Computed values

Within rSCAN, Ga4Al2P3As3 in Cm (remark: doubtful: it includes the strain energy of another functional's geometry) is found to have a ΔE_mix vs. P3m1 Ga2PAs and P3m1 Al2PAs of 2.454 meV/atom.